Formula; Case; Theory; Remark; Result
NH2 adsorbed on Mo(110) precovered with 7.1 CO per nm²; 1.12 nm² cell; rev-vdW-DF2; -; "minimum adsorbate–surface N–Mo distance 2.13 angstrom; N–H bond distance in the adsorbate 1.03 angstrom"
amorphous InGaZnO4 of low density (5.24 g/cm³); "Ga atom (bonded to 4 O; 3.85 Å from the defect) at interstitial H (charge -1; as a hydroxyl; nearest metals Ga at 2.3 Å, Zn at 2.6 Å, Ga at 2.7 Å, Ga at 3.0 Å and In at 3.6 Å)"; LAK on r2SCAN geometries; "such values missed their lab check; a learned potential made the glass; metals trap two of the electrons, and in HSE06 such forms are almost never as stable as charge +1"; ⁷¹Ga quadrupolar coupling constant C_Q -12.5 MHz
wz-GaN with a cation-site Y concentration of 8.33%; (0001) film, equibiaxial strain +1%, one SQS realization, cell contents Ga44Y4N48; r²SCAN; not checked against measurements; k_t² 4.3 %
monoclinic ZrO2(-111), hydroxylated (4.5 bridging OH per nm²); tetrakis(ethylmethylamido)hafnium adsorbed, 1.33 nm² periodic slab, gas held at 10 Pa; transition-state theory on HSE06-D3(BJ)//r2SCAN+rVV10; "not checked against measurements; includes a rearrangement of the surface"; log10 of the equilibrium site occupancy (fraction of sites) by the intact molecule at 250 °C, neglecting reactions 0.0
β-Si3N4(0001) with 6.0 NH2 and 6.0 NH per nm²; band of the antisymmetric Si-N stretch of NH bonded to two Si (one mode per cell) at the reacting site before the step N-H* + Hf(NEtMe)4 → N-Hf(NEtMe)3* + HNEtMe, 1.5 nm² cell; GGA-PBEsol; "such values missed their lab check in r2SCAN+rVV10; less sure, as it couples to atoms that were held"; harmonic normal-mode frequency 929 cm^-1
gaseous AlO2; name: aluminium dioxide; ωB97M-V without VV10//ωB97X-D3(BJ); -; permanent dipole moment 3.38 D
a-SiO2 with an OH site density of 4.1 sites/nm²; "reaction O-H* + TiCl4 → O-TiCl3* + HCl at a full inhibitor layer of bis(dimethylamino)dimethylsilane (bound by SiMe2(NMe2)2 + H* → SiC4H12N* + C2H7N; 2.1 per nm²), less one molecule per cell,, 1.45 nm² periodic slab model"; rev-vdW-DF2//r2SCAN+rVV10; "not checked against measurements; a higher saddle may lie on the way; an unconfirmed saddle; one patch of a glass that a learned potential made; the reference layer relaxed to a lower form; the slab has a lower form"; "transition-state energy referenced to the reactants at infinite separation 0.20 eV; transition-state energy relative to the adsorbed state 0.47 eV"
Si–O bond-breaking reaction of the SiO2 model cluster Si(OSiH3)F2-OSiH3 with HF and HCl in water; 3 additional explicit water molecules, 1 M preassociated etchant, associative pathway; PBE0-D3(BJ)/SMD//B3LYP-D4; this method missed its lab check; Gibbs free energy of the product complex relative to the separated reactants at 25 °C 38.1 kJ/mol